Calculated properties

We ran transition-state theory on ωB97M-V//r2SCAN+rVV10 on the reaction N-H* + Ru(tmm)(CO)3 → N-Ru(CO)3(tmm·H)* (Ru(tmm)(CO)3 = tricarbonyl(trimethylenemethane)ruthenium) at a full inhibitor layer of dichlorodimethylsilane (bound by SiMe2Cl2 + H* → SiC2H6Cl* + HCl; 2.6 per nm²), less one molecule per cell, on amorphous Si$_3$N$_4$ with surface densities of 4.3 NH$_2$ and 4.3 NH per nm² (surface cell area 1.16 nm², p = 10 Pa) (remark: not checked against measurements; from a constrained structure, not a true saddle; its edge-sharing tetrahedra may be unusually reactive; one patch of a glass that a learned potential made; the slab has a lower form; the true top may be higher; with estimated vibrations) and found that its Arrhenius parameter E$_a$ for the rate constant from the adsorbed state at 250 °C is 1.38 eV, its decadic logarithm of the rate coefficient in s⁻¹ for reaction out of the adsorbed state at 250 °C is -0.1, its log10 of the backward rate constant (s⁻¹) at 250 °C is 4.4 and its log10 of the forward turnover frequency in s⁻¹ at 250 °C, neglecting the reverse reaction is -8.3. We ran HSE06 on HfAs$_2$ (Pnma, No. 62) (DFT-r2SCAN optimised structure, b$_0$ < a$_0$ < c$_0$) and found that its (ρ₀λ)_a, constant mean free path is 82.8 ×10⁻¹⁶ Ω m², its ρ₀λ product along b (constant mean free path approximation) is 117 ×10⁻¹⁶ Ω m², its c-axis ρ₀λ figure of merit in the constant-mean-free-path approximation is 185 ×10⁻¹⁶ Ω m² and its ratio λ/⟨σ⟩ of mean free path to direction-averaged conductivity (constant λ) is 115 ×10⁻¹⁶ Ω m². We ran rev-vdW-DF2 on the reaction MoH2Cp2* + O* → MoH2(cyclo[CCHCHCHCH])(Cp)* + OH* on Mo(110) precovered with 11.4 O per nm² (A = 1.75 nm²) (remark: this method missed its lab check on clean surfaces' barriers; the layer rearranges into a lower form than its reference; the layer has a lower arrangement that the search missed; the layer rearranges into a higher form than its reference, and a lower one may exist) and found that its E$_{TS}$ − E$_{IS}$, with the reactants adsorbed separately as the initial state is 1.44 eV. We ran RPBE//rev-vdW-DF2 on *RhCl(CO)$_2$ + *O → *RhCl(CO) + *CO$_2$ on Rh(211) (remark: the saddle is only one stage's, and another may be higher; DFT didn't follow the whole path) and found that its E$_{TS}$ − E$_{IS}$, with the reactants adsorbed separately as the initial state is 1.25 eV. We ran ωB97M-V/SMD//B3LYP-D4 with 12 explicit outer waters on the aqueous half-reaction [RuOF4(OH)]⁻ + 2 H⁺ + 2 e⁻ ⇌ [RuF4(OH)(H2O)]⁻ (remark: the method's mean absolute error on like measurements is 0.19 V; a closed shell was kept, though an open one is lower) and found that its standard reduction potential vs. SHE is 1.92 V. We ran ωB97M-V//r2SCAN+rVV10 on the reaction HfH* + 3 F* → HfHF3(g) at the added Hf atom (originally bonded to 6 F) on HfF$_4$(100) slab with one more HfF$_4$ unit (cell area 1.52 nm²) (remark: not checked against measurements) and found that its energy to desorb the etch product is 2.21 eV. When a C atom (bonded to 3 H and C) of intact adsorbed Si(nPr)Cl3 on bare TiN (100) substrate (coverage 0.86 × 10¹⁴ cm⁻²) is calculated with RPBE ΔSCF on r2SCAN+rVV10 geometries (remark: not checked against measurements; at best metastable, as a reacted form is lower; a bond of the surface opens; the hole is probably overscreened in this small cell), the core-level C 1s binding-energy shift (relative to C bonded to 3 H and C in gaseous Si(nPr)Cl3, after adding the adsorbate-free surface's work function) is -2.16 eV. When an O atom (bonded to O, and to 2 Ir of the surface) of intact adsorbed O2 on p(2×2)-O/Ir(111) (0.25 ML, fcc hollow) (coverage 0.98 × 10¹⁴ cm⁻²) is calculated with r2SCAN on r2SCAN+rVV10 geometries, the Bader charge on O in the ground state is -0.38 e, the Bader charge on core-ionised O, counting the hole's positive charge is -0.33 e and the change in adsorbate Bader electron population from the ground state to the core-hole state (overestimates electron transfer) is 0.86.